Computed values

formula & method & remark & work of separation [J/m²] \\
\hline
Pt(100) (Fm$\bar{3}$m) grown on CdSiAs$_2$(110) (I$\bar{4}$2d) & r2SCAN+rVV10 & this method failed a lab check: work of separation & 3.46 \\
P21/m MoTe2(001) on P63mc CdS(10-10) & r2SCAN+rVV10 & this method failed a lab check: work of separation & 0.285 \\
Ru(0001) (P6$_3$/mmc) grown on HfO$_2$(10$\bar{1}$) (P2$_1$/c), coincidence cell 2 & r2SCAN+rVV10 & this method failed a lab check: work of separation & 1.48 \\
Cu$_3$Sn(001) (Pmmn) grown on AlN(10$\bar{1}$0) (P6$_3$mc), coincidence cell 2 & r2SCAN+rVV10 & this method failed a lab check: work of separation & 1.46 \\